First-principles data

1. a shorted capacitor of tetragonal (P4mm) BaTiO3 (001) between TiC(001) electrodes, 16 cation planes thick, ending in TiO2 below and BaO above, rock-salt TiC strained to fit the film, abrupt single-domain model, at the top electrode: RPBE on r²SCAN+rVV10 geometries (remark: the same calculation in r2SCAN+rVV10 missed its lab check; the electrode is strained by up to 8.2%; a band edge may be pinned at the Fermi level; sensitive to the k-mesh; carriers spilled into the film in r2SCAN+rVV10, so barriers and fields reflect a pinned band edge, not the interface; includes any change in the interface's bonding) change in the electron barrier on polarization switching (pointing away from the electrode minus toward it) -0.40 eV
2. amorphous InGaZnO4 (cooled at 270 K/ps), O atom (bonded to 3 Zn; to 4 Zn without the defect; 2.69 Å from the defect) at interstitial H (charge +1; as a hydroxyl; nearest metals Zn at 2.3 Å, In at 2.6 Å, Ga at 2.6 Å, Zn at 2.7 Å and In at 3.0 Å): HSE06 on r²SCAN geometries (remark: such values missed their lab check; a learned potential made the glass) quadrupole coupling C_Q of ¹⁷O 6.46 MHz